First-principles data

Al3InP2AsSb [P1]; PET-OMat-S (machine-learned potential); longitudinal sound velocity v_l (polycrystalline): 5.390 km s⁻¹; transverse wave speed c_T in a polycrystalline solid: 3.051 km s⁻¹; Debye temperature from elastic constants: 346.2 K
hcp Ti; TM; density of states within about 0.2 eV of the Fermi energy: 1.036 states/eV per atom; average v_F: 2.863 10⁵ m/s
PbSnO3 [R-3], P = 3 GPa; DFT (r2SCAN); frequency of the lowest Γ-point optical mode (negative values denote imaginary frequencies): 93.59 cm-1; direction-averaged optical dielectric constant: 4.679; n_avg (long-wavelength limit, mean over directions): 2.163; signed birefringence (n_ε − n_ω): -0.061
PdAs2 [Pnnm]; DFT (r2SCAN); density ρ: 7.527 g/cm^3; mean nearest-neighbor separation: 2.448 Å; lattice parameter a: 4.875 Å; unit-cell parameter b: 6.062 Å; c-axis lattice parameter: 3.826 Å; average of the 4 shortest interatomic distances from the As site: 2.491 Å [experiment: PdAs2 (pyrite, Pa-3): density = 7.94 g/cm³ (298 K)]